DFT results

When the gas-phase dissociation Hf(MeCp)(NMe2)2⁻ → Hf(NMe2)2 + MeCp⁻ is calculated with ωB97M-V//ωB97X-D3(BJ) (remark: not checked against measurements; more diffuse functions might bind the anion more), the dissociation energy at 0 K is 2.53 eV.
When the reaction cyclo[CCCHCHCH]* → cyclo[CCCCHCH]* + H* on Al/Ir-terminated IrAl(110) is calculated with harmonic transition-state theory on RPBE//rev-vdW-DF2, the log10 of the forward rate constant in s⁻¹ (200 °C) is -6.7, the log10 of the forward rate constant in s⁻¹ (300 °C) is -3.3, the log10 of the forward rate constant in s⁻¹ (400 °C) is -1.0 and the log10 of the backward rate constant in s⁻¹ (300 °C, per site at unit coverages) is 8.6.
We ran r2SCAN+rVV10 on wurtzite-type GaN with lutetium substituted on 4.17% of the cation sites (fully relaxed Ga46Lu2N48 supercell, one special quasi-random structure) and found that its volume per cation site is 23.00 Å³, its c/a ratio is 1.624 and its mean internal parameter u is 0.3774.
When 2V_S (adjacent, on opposite sides of the layer) in free-standing monolayer 1T-PtS2 is calculated with dielectric-dependent range-separated hybrid r2SCAN (remark: such values missed their lab check), the transition level above valence band (+1/0) is 0.91 eV, the transition level below conduction band (+1/0) is 2.25 eV, the transition level relative to the vacuum level (+1/0) is -6.35 eV, the transition level above valence band (0/-1) is 2.11 eV, the transition level below conduction band (0/-1) is 1.05 eV and the transition level relative to the vacuum level (0/-1) is -5.15 eV.
When SiH2N(C(CH3)(NCH3))(CH3)/Ni(111) is calculated with r2SCAN+rVV10//rev-vdW-DF2 (remark: the same calculation in rev-vdW-DF2 missed its lab check), the formation energy (against CH4(g), NH3(g), SiH4(g) and H2(g)) is 1.98 eV.
We ran HSE06 on an iron–vacancy defect pair (FeGa–VGa) in wurtzite gallium nitride (charge -2, spin 3, about C1 symmetry, nucleus: Fe with 4 N at 1.84 to 2.00 Å, part of the defect and with the most spin) (remark: transition-metal guests' couplings missed their lab check; the orbital term is left out, and may be large) and found that its principal ⁵⁷Fe hyperfine value (smallest in size) is -10.6 MHz, its principal ⁵⁷Fe hyperfine value (middle in size) is -11.4 MHz, its principal ⁵⁷Fe hyperfine value (largest in size) is -12.2 MHz and its core-polarization part of the isotropic ⁵⁷Fe hyperfine coupling is -22.3 MHz.
We ran HSE06 on platinum in an interstitial position (Pt_{i}) in β-gallium oxide (in the lowest-energy configuration along its migration path) (remark: not checked against measurements) and found that its lowest principal value of the elastic dipole (positive if it expands the crystal) (charge 0) is 15.5 eV, its middle principal value of the elastic dipole (positive if it expands the crystal) (charge 0) is 21.1 eV and its highest principal value of the elastic dipole (positive if it expands the crystal) (charge 0) is 27.1 eV.
When the reaction HfCp(NMe2)3 → C11H22HfN3* + H* (by C-H scission; HfCp(NMe2)3 = (cyclopentadienyl)tris(dimethylamido)hafnium) at a full inhibitor layer of aniline (bound by aniline → C6H6N* + ½ H2; 2.0 per nm²), less one molecule per cell, on bare W(110) (1.48 nm² cell) is calculated with optB88-vdW//r2SCAN+rVV10 (remark: not checked against measurements), the reaction energy (from the separated reactants to the adsorbed products) is -3.23 eV.
We ran rev-vdW-DF2//r2SCAN+rVV10 on the reaction [C4H7O]* + HfCp(NMe2)3 → NMe2* + [C4H7O]Hf(C5H5)(NMe2)2* (HfCp(NMe2)3 = (cyclopentadienyl)tris(dimethylamido)hafnium) at a full inhibitor layer of butanal (bound by butanal → C4H7O* + ½ H2; 3.8 per nm²), less one molecule per cell, on clean Ru(0001) surface (A = 1.57 nm² per cell) (remark: not checked against measurements) and found that its reaction energy (from the separated reactants to the adsorbed products) is -1.11 eV.
When Cu adatom on free-standing monolayer 2H-MoS2 is calculated with rev-vdW-DF2, the most stable charge with Fermi level in mid gap is 1 e.
We ran LDA on layered hexagonal (held flat) GaN with B on 4.17% of the cation sites (clamped to the wurtzite phase's (0001) plane at -3% biaxial strain, one quasi-random Ga46B2N48 cell) (remark: not checked against measurements) and found that its energy relative to the wurtzite film is 651.2 meV per formula unit.
We ran LAK on r2SCAN geometries on an O atom (bonded to 3 In and 1 Zn; 3.11 Å from the defect) at interstitial H (charge -1; as a hydroxyl; nearest metals Zn at 2.2 Å, In at 2.6 Å, Ga at 2.6 Å, In at 2.7 Å and In at 2.8 Å) in amorphous InGaZnO4 generated with a cooling rate of 3 K/ps (remark: such values missed their lab check; a learned potential made the glass; metals trap two of the electrons, and in HSE06 such forms are almost never as stable as charge +1; includes a lasting rearrangement of the glass) and found that its quadrupole coupling C_Q of ¹⁷O is -2.24 MHz.
When B–Cl bond cleavage in adsorbed BCl on Rh(211), leaving B* and Cl* is calculated with harmonic transition-state theory on rev-vdW-DF2 (remark: this method missed its lab check on barriers), the log10 of the forward rate constant in s⁻¹ (200 °C) is 9.6, the log10 of the forward rate constant in s⁻¹ (300 °C) is 10.1, the log10 of the forward rate constant in s⁻¹ (400 °C) is 10.4 and the log10 of the backward rate constant in s⁻¹ (300 °C, per site at unit coverages) is 5.3.
When polar orthorhombic (Pca21) Hf0.5Zr0.5O2 with Er on 18.8% of the cation sites and compensating vacancies on 4.69% of the O sites (mechanically free, single Hf13Zr13Er6O61 SQS, monodomain, long axis as 1, polarization as 3, sign of P taken from the fluorite reference) is calculated with r2SCAN+rVV10 (remark: not checked against measurements; the polar phase is strongly distorted; a more distorted form of the stress-free polar phase is lower; functionals disagree widely), the piezoelectric constant e33 is -0.61 C/m².
When a Ga atom (bonded to 4 O; 3.52 Å from the defect) at an O vacancy holding one H (charge +1; as H on metal; the missing O was bonded to 2 In and 1 Ga; nearest metals In at 1.8 Å, In at 2.0 Å, Ga at 2.8 Å, In at 3.6 Å and Ga at 3.7 Å) in amorphous InGaO_x (In/Ga = 1/1) is calculated with r2SCAN (remark: such values missed their lab check; a learned potential made the glass; includes a lasting rearrangement of the glass), the quadrupole coupling C_Q of ⁷¹Ga is -4.0 MHz and the field-gradient asymmetry η is 0.56.
When ML CuInP2S6 (CuInP2S6 prototype) (at +4% biaxial strain, uniform polarization reversal at fixed lattice, starting with the dipole pointing up, s is the path length over all atoms) is calculated with r2SCAN+rVV10 (remark: not checked against measurements), the electrostatic potential step at s = 0.36 Å (vacuum above minus below) is 0.46 V, the electrostatic potential step at s = 0.79 Å (vacuum above minus below) is 0.33 V, the electrostatic potential step at s = 1.22 Å (vacuum above minus below) is 0.18 V, the electrostatic potential step at s = 1.55 Å (vacuum above minus below) is 0.13 V, the electrostatic potential step at s = 2.04 Å (vacuum above minus below) is 0.04 V and the electrostatic potential step at s = 2.34 Å (vacuum above minus below) is 0.00 V.
We ran r2SCAN+rVV10 on the reaction O-H* + Hf(NMe2)4 → O-Hf(NMe2)3* + HNMe2 (Hf(NMe2)4 = tetrakis(dimethylamido)hafnium) at a full inhibitor layer of 1,2,4-triazole (bound by triazole + OH* → C2H2N3* + H2O; 3.4 per nm²), less one molecule per cell, on amorphous SiO2 surface bearing 4.1 OH groups per nm² (A = 1.45 nm² per cell) (remark: not checked against measurements; one patch of a glass that a learned potential made; the slab has a lower form) and found that its reaction energy (from the separated reactants to the adsorbed products) is -1.66 eV and its reaction energy (from the separated reactants to the separated products) is -1.28 eV.
We ran RPBE//rev-vdW-DF2 on dissociation of adsorbed SiH2I into adsorbed SiH2 and an adsorbed I atom on Si-terminated MnP-type RhSi(011) (axes b < a < c) (remark: the top lies below the separated reactants or products) and found that its activation barrier from the adsorbed reactant is 0.10 eV.
We ran a collision-limit estimate on CCSD(T)//PBE0-D3(BJ) with Lindemann falloff on the gas-phase reaction BH2I → BHI + H (remark: not checked against measurements) and found that its log10 of an upper bound on the rate constant in s⁻¹ (300 °C, in 100 Pa of N2) is -27.2.
We ran r2SCAN on polar orthorhombic ZrO2 whose cation sites are 6.25% La and 6.25% Al, with 3.12% of the O sites vacant to compensate (mechanically free, single Zr28La2Al2O62 SQS, monodomain, long axis as 1, polarization as 3, sign of P taken from the fluorite reference) (remark: not checked against measurements; the polar phase is strongly distorted) and found that its piezoelectric constant e33 is -1.39 C/m², its piezoelectric constant e31 is 0.22 C/m², its piezoelectric constant e32 is -2.64 C/m², its piezoelectric constant e15 is 0.02 C/m² and its piezoelectric constant e24 is 1.12 C/m².
We ran TASK on r2SCAN+rVV10 geometries on a shorted capacitor of polar (Pca21) Hf0.5Zr0.5O2 (001) between W(110) electrodes (8 cation planes thick, ordered alloy, bcc W strained to fit the film, abrupt single-domain model, polarization counted from cubic fluorite, with 1/2 O added and 1/2 H added for each outermost cation at its top interface, polarized toward the top interface) (remark: not checked against measurements) and found that its out-of-plane electric field in the film (negative if it opposes the polarization) is 0.5 MV/cm.
When the gas-phase reaction Ag(OtBu) → Ag + OtBu is calculated with a collision-limit estimate on ωB97M-V//PBE0-D3(BJ) (remark: not checked against measurements), the log10 of an upper bound on the high-pressure rate constant in s⁻¹ (200 °C) is -5.2, the log10 of an upper bound on the high-pressure rate constant in s⁻¹ (300 °C) is -1.5 and the log10 of an upper bound on the high-pressure rate constant in s⁻¹ (400 °C) is 1.2.
We ran optB88-vdW//rev-vdW-DF2 on CH3CCH adsorbed on Mo(321) (remark: the same calculation in rev-vdW-DF2 missed its lab check on binding energies) and found that its harmonic free energy of adsorption at 10 Pa (200 °C) is -2.29 eV, its harmonic free energy of adsorption at 10 Pa (300 °C) is -2.03 eV and its harmonic free energy of adsorption at 10 Pa (400 °C) is -1.76 eV.
We ran RPBE ΔSCF on r2SCAN+rVV10 geometries on an In atom (bonded to 2 C and Cl) of gaseous chlorodimethylindium (InMe2Cl) (isolated-molecule calculation) (remark: its lab check passed, but lacked some of these elements) and found that its core-level In 3d5/2 binding-energy shift (relative to In bonded to 3 C in gaseous InMe3) is 0.94 eV.
We ran scalar-relativistic r2SCAN on an isolated pair of neutral O and Cl atoms (lowest electronic state found) and found that its highest occupied orbital energy (1.4 Å apart) is -5.93 eV.
When V_O near the SiO2/4H-SiC interface, polar (0001) and (000-1) faces (3.1 Å into the amorphous SiO2 from interface 1, the Si face, (0001), of 4H-SiC against SiO2, total charge 0, reaction: Si-Si + H2O → Si-OH + H-Si) is calculated with HSE06 (remark: one path at one site in one model; a route with other bond changes is lower; not checked against measurements), the forward barrier is 3.18 eV and the reverse barrier is 3.98 eV.
When MgAgAs-type YAuPb (geometry optimized at the r²SCAN level) is calculated with r2SCAN with spin–orbit coupling + Boltzmann transport with a constant relaxation time (remark: the same calculation in r2SCAN missed its lab check on Hall coefficients for a constant mean free path; its Fermi surface is small, so slight doping could change this greatly; it has a gap, or nearly one, in some functional, so may be no metal; the mean Hall coefficient's sign depends on the scattering that is assumed), the ordinary weak-field Hall coefficient at 295 K (negative if electron-like) is 69.3 ×10⁻¹⁰ m³/C.
When tricarbonyl(trimethylenemethane)ruthenium adsorbed on a full inhibitor layer of HCOOH (bound by HCOOH → CHO2* + ½ H2; 5.6 per nm²), less one molecule per cell, on pristine (100) surface of TiN (A = 1.78 nm² per cell) is calculated with rev-vdW-DF2//r2SCAN+rVV10 (remark: not checked against measurements), the molecular adsorption energy (negative if bound) is -0.84 eV.
We ran r2SCAN+rVV10 on acetic acid adsorbed on bare β-Si3N4(0001) (molecular adsorption, coverage 0.67 nm⁻²) (remark: the surface is metastable, as it has a lower form; at best metastable, as a reacted form is lower in r2SCAN+rVV10) and found that its shortest bond from adsorbate O to surface Si is 1.65 Å, its shortest bond from adsorbate C to surface N is 1.52 Å, its largest change in C-O bond length on adsorption is 0.188 Å, its largest change in C-C bond length on adsorption is 0.020 Å and its largest change in C-H bond length on adsorption is 0.006 Å.
When a surface O atom (bonded to 2 H and Zn; donating 2 H bonds to O; 0.6 Å above the adsorbate-free surface's top heavy atom) beside reacted SiMe3Cl (split into C3H9Si (on O) and Cl (on Zn)) on ZnO(0001) (wurtzite, hydroxylated, 5.6 bridging OH/nm²) (coverage 0.92 × 10¹⁴ cm⁻²) is calculated with r2SCAN+rVV10 (remark: the slab has an unscreened polarization field; other products may be lower), the shortest bond length O-H is 0.99 Å, the longest bond length O-H is 1.02 Å, the bond length O-Zn is 2.02 Å and the shortest hydrogen-bond length from H to its acceptor (donated to O) is 1.57 Å.
When the reaction H(surface) + 1/2 I2(g) → I(surface) + 1/2 H2(g) on Si(100)-(2×1):H (one H on each dimer atom) with 0.8 H per nm² replaced by I (surface area of 1.18 nm² per cell) is calculated with RPBE//r2SCAN+rVV10 (remark: r2SCAN+rVV10 missed its lab check on metals), the mean reaction energy (from zero up to this coverage) is -0.72 eV.
We ran r2SCAN with semicore states on an O atom (bonded to 1 In and 3 Zn at 1.95 to 2.09 Å) in amorphous InZnO_x (In/Zn = 1/3) (defect-free quenched configuration #3) (remark: such values missed their lab check; a learned potential made the glass) and found that its quadrupole coupling C_Q of ¹⁷O is 1.92 MHz.